Zr3TiPt4Pd8 in I4/mmm / WC (remark: doubtful: it includes the strain energy of another functional's geometry) / alloy formation enthalpy from the P4/mmm parent compounds ZrPtPd2 and TiPtPd2 3.129 meV atom⁻¹